DFT results

compound, symmetry, theory, formation energy [eV per atom]
cubic TiH, Fm-3m, r2SCAN meta-GGA, -0.36
trigonal LuNiIrB, P3212, r2SCAN meta-GGA, -0.72
orthorhombic AcIrB, Cmce, r2SCAN meta-GGA, -0.68
hexagonal NbPtP, P-6m2, GGA-PBE, -0.57
RbCu3Te2, C2/m, r2SCAN meta-GGA, -0.40
orthorhombic Sr3O(O2)2, Immm, r2SCAN meta-GGA, -2.30
Zn2P2S6, C2/m, r2SCAN+rVV10, -0.53
tetragonal SnI2Cl6, I4/m, rev-vdW-DF2, -0.64
rhombohedral Na2Th2P3F, R3m, r2SCAN meta-GGA, -1.64
hexagonal ZrIr3B2, P6/mmm, r2SCAN meta-GGA, -0.65
orthorhombic LiHfNSe, Pmmn, r2SCAN+rVV10, -1.75
triclinic KHfF5, P-1, r2SCAN meta-GGA, -3.85